* HfF₄ (bulk) (space group C2/c), etch reaction HfF4(s) + 2 Htfac(g) → HfF2(tfac)2(g) + 2 HF(g) (tfac = trifluoroacetylacetonate): r2SCAN+rVV10 overall reaction energy per atom removed 2.18 eV